| Crystal | Space group | System | Functional | Remark | Result | observed |
|---|---|---|---|---|---|---|
| tetragonal NiTa2O6 (nickel tantalate) | P-42_1m, #113 | - | DFT-PBEsol | - | absorption edge at α = 10 μm⁻¹ 2.296 eV; reflectance R at λ = 589 nm 22.95 %; index of refraction n for 589 nm light 2.816; extinction coefficient k at 589 nm 0.243; index of refraction n for 193 nm light 1.921; extinction coefficient k at 193 nm 1.354 | - |
| monoclinic Rb4NaLiB2P4 | Cm, #8 | - | DFT-PBEsol | - | absorption edge at α = 10 μm⁻¹ 2.203 eV; reflectance R at λ = 589 nm 29.39 %; index of refraction n for 589 nm light 3.355; extinction coefficient k at 589 nm 0.200; index of refraction n for 193 nm light 1.595; extinction coefficient k at 193 nm 1.452 | - |
| orthorhombic Na2GeSSe2 | Cmc2_1, #36 | on the lattice of Ag2GeSSe2 | DFT-PBEsol | - | absorption edge at α = 10 μm⁻¹ 2.197 eV; reflectance R at λ = 589 nm 25.89 %; index of refraction n for 589 nm light 3.047; extinction coefficient k at 589 nm 0.260; index of refraction n for 193 nm light 2.095; extinction coefficient k at 193 nm 1.478 | - |
| tetragonal MgCd2HgS4 | I-42m, #121 | - | revTPSS | - | absorption edge at α = 10 μm⁻¹ 2.757 eV; reflectance R at λ = 589 nm 20.84 %; index of refraction n for 589 nm light 2.652; extinction coefficient k at 589 nm 0.252; index of refraction n for 193 nm light 2.172; extinction coefficient k at 193 nm 1.593 | - |
| monoclinic MgPbHg6Se8 | Pm, #6 | - | DFT-r2SCAN | - | absorption edge at α = 10 μm⁻¹ 1.774 eV; reflectance R at λ = 589 nm 29.60 %; index of refraction n for 589 nm light 3.183; extinction coefficient k at 589 nm 0.767; index of refraction n for 193 nm light 2.078; extinction coefficient k at 193 nm 1.615 | - |
| CuNbO3 | P21/c | +1% biaxial strain in the (001) plane | evGW@r²SCAN | - | absorption edge at α = 10 μm⁻¹ 2.032 eV; reflectance R at λ = 589 nm 30.78 %; index of refraction n for 589 nm light 3.403; extinction coefficient k at 589 nm 0.528; index of refraction n for 193 nm light 2.483; extinction coefficient k at 193 nm 1.330 | - |
| cubic MgZnC | P-43m, #215 | - | mBJ | - | absorption edge at α = 10 μm⁻¹ 2.894 eV; reflectance R at λ = 589 nm 26.36 %; index of refraction n for 589 nm light 3.098; extinction coefficient k at 589 nm 0.185; index of refraction n for 193 nm light 2.512; extinction coefficient k at 193 nm 2.064 | - |
| trigonal Li2AgF3 | P-3m1, #164 | at 3 GPa | r²SCANh | - | absorption edge at α = 10 μm⁻¹ 5.271 eV; reflectance R at λ = 589 nm 6.244 %; index of refraction n for 589 nm light 1.666; extinction coefficient k at 589 nm 0.000; index of refraction n for 193 nm light 1.785; extinction coefficient k at 193 nm 0.618 | - |
| HfS2 | P-6m2 | - | GW (G0W0@r²SCAN) | - | absorption edge at α = 10 μm⁻¹ 2.260 eV; reflectance R at λ = 589 nm 27.31 %; index of refraction n for 193 nm light 3.048; extinction coefficient k at 193 nm 1.315 | HfS2 (P-3m1): refractive index 2.49 |
| trigonal RbMgIrCl6 | P312, #149 | - | SCAN+rVV10 | - | absorption edge at α = 10 μm⁻¹ 4.535 eV; reflectance R at λ = 589 nm 9.621 %; index of refraction n for 589 nm light 1.899; extinction coefficient k at 589 nm 0.000; index of refraction n for 193 nm light 2.549; extinction coefficient k at 193 nm 0.903 | - |
| orthorhombic HfSi3C4 | Amm2, #38 | Amm2 order | GW (G0W0@r²SCAN) | - | absorption edge at α = 10 μm⁻¹ 3.322 eV; reflectance R at λ = 589 nm 26.44 %; index of refraction n for 589 nm light 3.117; extinction coefficient k at 589 nm 0.000; index of refraction n for 193 nm light 2.800; extinction coefficient k at 193 nm 1.946 | - |
| orthorhombic YScO3 (yttrium scandate) | Pnma, #62 | -3% uniaxial strain along [001], other dimensions held | GW (G0W0@r²SCAN) | - | absorption edge at α = 10 μm⁻¹ 7.233 eV; reflectance R at λ = 589 nm 10.72 %; index of refraction n for 589 nm light 1.973; extinction coefficient k at 589 nm 0.000; index of refraction n for 193 nm light 2.387; extinction coefficient k at 193 nm 0.000 | - |
| orthorhombic PbGe2Si5 | Pmm2, #25 | at 4 GPa | TASK | doubtful: so small a gap may close between the k-points | absorption edge at α = 10 μm⁻¹ 2.383 eV; reflectance R at λ = 589 nm 37.04 %; index of refraction n for 589 nm light 4.093; extinction coefficient k at 589 nm 0.254; index of refraction n for 193 nm light 1.378; extinction coefficient k at 193 nm 2.888 | - |
| monoclinic AgInTe2 (silver indium telluride) | P2_1, #4 | - | evGW0@r²SCAN | - | absorption edge at α = 10 μm⁻¹ 1.759 eV; reflectance R at λ = 589 nm 31.79 %; index of refraction n for 589 nm light 3.309; extinction coefficient k at 589 nm 0.915; index of refraction n for 193 nm light 1.449; extinction coefficient k at 193 nm 2.055 | AgInTe2 (chalcopyrite, I-42d): refractive index 3.4 |
| cubic Pb2YSbO6 | Fm-3m, #225 | - | DD-RSH-CAM | - | absorption edge at α = 10 μm⁻¹ 4.896 eV; reflectance R at λ = 589 nm 14.35 %; index of refraction n for 589 nm light 2.219; extinction coefficient k at 589 nm 0.000; index of refraction n for 193 nm light 2.525; extinction coefficient k at 193 nm 1.669 | - |
| cubic Tl2LiAlH6 | Fm-3m, #225 | - | DSH | - | absorption edge at α = 10 μm⁻¹ 4.088 eV; reflectance R at λ = 589 nm 19.16 %; index of refraction n for 589 nm light 2.557; extinction coefficient k at 589 nm 0.000; index of refraction n for 193 nm light 2.200; extinction coefficient k at 193 nm 3.032 | - |
| cubic RbVBr6 | F-43m, #216 | on the lattice of CsVBr6 | DFT-HSE06 | - | absorption edge at α = 10 μm⁻¹ 1.907 eV; reflectance R at λ = 589 nm 30.05 %; index of refraction n for 589 nm light 2.574; extinction coefficient k at 589 nm 1.395; index of refraction n for 193 nm light 0.665; extinction coefficient k at 193 nm 0.824 | - |
| trigonal Ga2Al4As5P | P3m1, #156 | - | GW (G0W0@HSE06) | - | absorption edge at α = 10 μm⁻¹ 3.607 eV; reflectance R at λ = 589 nm 25.71 %; index of refraction n for 589 nm light 3.057; extinction coefficient k at 589 nm 0.000; index of refraction n for 193 nm light 2.342; extinction coefficient k at 193 nm 3.115 | - |
| hexagonal Xe (xenon) | P6_3/mmc, #194 | - | DFT (LDA) | - | absorption edge at α = 10 μm⁻¹ 6.819 eV; reflectance R at λ = 589 nm 7.704 %; index of refraction n for 589 nm light 1.768; extinction coefficient k at 589 nm 0.000; index of refraction n for 193 nm light 2.273; extinction coefficient k at 193 nm 0.112 | Xe (solid, Fm-3m): refractive index 1.443 (at 546.1 nm, solid at the triple point) |
| rhombohedral BaAl2TiO6 | R-3, #148 | - | DFT-HSE06 | - | absorption edge at α = 10 μm⁻¹ 5.250 eV; reflectance R at λ = 589 nm 8.729 %; index of refraction n for 589 nm light 1.839; extinction coefficient k at 589 nm 0.000; index of refraction n for 193 nm light 1.978; extinction coefficient k at 193 nm 0.430 | - |
| CdSnBe2Te4 | C2 | - | DFT-HSE06 | doubtful: the result may have an error that comes from the set-up or the analysis | absorption edge at α = 10 μm⁻¹ 1.787 eV | - |
| Ga2Al4Sb5P | P3m1 | - | DFT-HSE06 | - | absorption edge at α = 10 μm⁻¹ 2.616 eV; reflectance R at λ = 589 nm 33.41 %; index of refraction n for 589 nm light 3.733; extinction coefficient k at 589 nm 0.151; index of refraction n for 193 nm light 1.003; extinction coefficient k at 193 nm 2.626 | - |
| monoclinic GaSbO4 (gallium antimonate) | P2/c, #13 | - | DFT-HSE06 | - | absorption edge at α = 10 μm⁻¹ 5.105 eV; reflectance R at λ = 589 nm 10.43 %; index of refraction n for 589 nm light 1.954; extinction coefficient k at 589 nm 0.000; index of refraction n for 193 nm light 2.186; extinction coefficient k at 193 nm 0.390 | - |
| B4BiAsSb2 | Amm2 | +1.6% biaxial strain in the (001) plane | DFT (LDA) | - | absorption edge at α = 10 μm⁻¹ 2.403 eV; reflectance R at λ = 589 nm 38.33 %; index of refraction n for 589 nm light 4.247; extinction coefficient k at 589 nm 0.126; index of refraction n for 193 nm light 1.344; extinction coefficient k at 193 nm 3.135 | - |